{"compound": "HfZrTiSe6 (hafnium zirconium titanium selenide)", "space_group": "P312", "method": "optB88-vdW", "remark": "doubtful: the gap is so narrow that the bands may be crossed or inverted", "calculated E_g (direct) [eV]": 0.627}